DFT results

According to HSE06, Rb<sub>4</sub>RuO<sub>4</sub> [#12] has a calculated electronic band gap of 2.0 eV.
According to PBEsol, chalcopyrite AgGaS2 [I-42d] (+3.6% biaxial strain in the (100) plane) has a hole effective mass (harmonic mean over directions) of 0.355 m_0, a 50th-percentile optical transition energy of 4.969 eV, a strain energy per atom of 10.53 meV/atom and a mean in-plane stress σ<sub>∥</sub> (positive = tensile) of 2.283 GPa.
According to r2SCAN, ordered Si<sub>0.5</sub>Ge<sub>0.5</sub>S<sub>2</sub> [#82] has a volume of 23 A^3/atom.
According to HSE06, FeIr<sub>6</sub>Cu [#123] has a calculated electronic band gap of 0.0 eV.
At the r2SCAN level, HfTa3V4 [P4/mmm] (on the lattice of HfTa3Mo4) shows a mean nearest-neighbor separation of 2.780 angstrom and a mean distance d<sub>avg</sub> of the 8 nearest atoms from the V site of 2.806 angstrom.
According to MACE-MPA-0 (machine-learned potential), ordered Cd<sub>0.5</sub>Zn<sub>0.5</sub>O [#156] (+1% uniaxial deformation along [1-100], cell otherwise fixed) has a strain energy per atom of 0.637 meV/atom and a uniaxial tensile stress (negative in compression) of 1.376 GPa.
According to r2SCAN, SmZn<sub>5</sub> [#191] has a density of states N(E) averaged over approximately E<sub>F</sub> ± 0.2 eV of 1.101 states/eV per atom, a degree of spin polarisation around E<sub>F</sub> of 68.14 % and a highest spin magnetic moment among all atomic sites of 5.323 Bohr magnetons.
At the r2SCAN level, Ga<sub>3</sub>AlBSb<sub>5</sub> [#160] ((0001) in-plane biaxial strain of +2%) shows a density of states N(E) averaged over approximately E<sub>F</sub> ± 0.2 eV of 0.044 states/eV per atom, a strain energy per atom of 8.389 meV/atom and a mean in-plane stress σ<sub>∥</sub> (positive = tensile) of 2.403 GPa.
At the MACE-MPA-0 (machine-learned potential) level, In6N4PAs [P3m1] (at 6 GPa) shows a volume of 18 A^3/atom.
According to PBEsol, Cu<sub>6</sub>MoO<sub>8</sub> [#200] has a density of states N(E) averaged over approximately E<sub>F</sub> ± 0.4 eV of 0.722 states/eV per atom.
According to revTPSS, Ba2Bi2O7 [C2/m] (remark: doubtful: it includes the strain energy of another functional's geometry) has an E<sub>form</sub> of -1.5 eV per atom.
According to PBEsol, MgGaAlSe<sub>3</sub>Te [#1] has an electron effective mass of 0.19 m_0.
At the r2SCAN level, Fe5Pt4Ni [P4/mmm] (+1.5% uniaxial strain along [001], other dimensions held) shows a density of states N(E) averaged over approximately E<sub>F</sub> ± 0.2 eV of 0.656 states/eV per atom, a degree of spin polarisation around E<sub>F</sub> of -57.74 %, a highest spin magnetic moment among all atomic sites of 3.277 Bohr magnetons and a uniaxial tensile stress (negative in compression) of 4.469 GPa.
At the DD-r²SCANH level, Cs<sub>6</sub>OSe<sub>2</sub> [#164] (at 0.5 GPa) shows a calculated electronic band gap of 3.6 eV.
At the r2SCAN level, CaMgGe [#189] shows a 50th-percentile optical transition energy of 2.344 eV.
According to DD-RSH-CAM+SOC, C2H4N2Se2 [P21/c] (on the lattice of C2H4N2S2) has a calculated electronic band gap of 3.4 eV.
According to HSE06, Pd<sub>5</sub>Bi [#67] (+2.25% uniaxial strain parallel to [100]) has a volume of 16 A^3/atom.
At the r2SCAN level, PbSi<sub>6</sub>CGe<sub>6</sub> [#8] shows a volume of 20 A^3/atom.
According to HSE06, Ru<sub>3</sub>GaC [#221] has a compression modulus of 284 GPa.
According to HSE06, Mg<sub>3</sub>Cu<sub>4</sub>In [#139] has an E<sub>form</sub> of -0.1 eV per atom.
According to PET-OMat-S (machine-learned potential), Be<sub>2</sub>Zn<sub>5</sub>S<sub>5</sub>Se<sub>2</sub> [#160] has an E<sub>form</sub> of -0.8 eV per atom.
According to HSE06, K<sub>2</sub>HfHF<sub>5</sub> [#38] (at 4 GPa) has a lattice parameter a of 3.310 angstrom, a b lattice parameter of 10.89 angstrom, a unit-cell edge length c of 6.349 angstrom, a mass density of 5.117 g cm⁻³, a mean nearest-neighbor separation of 2.192 angstrom and a minimum first-shell coordination distance d<sub>min</sub> of F of 2.055 angstrom.
At the HSE06 level, Zr<sub>3</sub>MoC<sub>4</sub> [#139] shows a density of states N(E) averaged over approximately E<sub>F</sub> ± 0.2 eV of 0.284 states/eV per atom, an arithmetic mean of the Voigt and Reuss shear moduli of 195.7 GPa, an aggregate Young's modulus Y (VRH) of 471.9 GPa, an elastic stiffness constant C<sub>11</sub> of 566.0 GPa, an elastic stiffness constant C<sub>12</sub> of 115.4 GPa and an elastic stiffness constant C<sub>13</sub> of 122.0 GPa.
At the r²SCAN+D3(BJ) level, C<sub>14</sub>H<sub>12</sub>F<sub>4</sub>Br<sub>2</sub>N<sub>2</sub> [#14] (remark: doubtful: the cell isn't fully relaxed) shows an E<sub>form</sub> of -0.3 eV per atom.
According to B3PW91, SiSn [P63mc] has a calculated electronic band gap of 1.2 eV.
At the r2SCAN level, Mg<sub>4</sub>IrCu<sub>3</sub> [#123] shows a volume of 15 A^3/atom.
According to rev-vdW-DF2, Ni2SSe2 [R-3m] (at 3 GPa) has a density of states N(E) averaged over approximately E<sub>F</sub> ± 0.2 eV of 0.606 states/eV per atom.
According to r2SCAN, MgMn<sub>4</sub>Ga<sub>3</sub> [#166] has a density of states N(E) averaged over approximately E<sub>F</sub> ± 0.2 eV of 0.476 states/eV per atom, a degree of spin polarisation around E<sub>F</sub> of -43.36 % and a highest spin magnetic moment among all atomic sites of 3.660 Bohr magnetons.
At the MACE-MPA-0 (machine-learned potential) level, Co<sub>6</sub>Ag [#12] (remark: without LO-TO splitting) shows a highest optical phonon frequency at Γ of 222 cm-1.
At the HSE06 level, Sn<sub>4</sub>AlC<sub>2</sub>Se [#187] shows a calculated electronic band gap of 0.0 eV.
According to evGW@r²SCAN, Cs<sub>2</sub>SiF<sub>6</sub> [#225] has a calculated electronic band gap of 12.4 eV.
At the PBEsol level, CaPdGe [#14] shows a mass density of 6.064 g cm⁻³, a mean nearest-neighbor separation of 2.614 angstrom, a lattice parameter a of 5.949 angstrom, a b lattice parameter of 5.710 angstrom, a unit-cell edge length c of 7.855 angstrom and a conventional-cell β of 115.9 deg.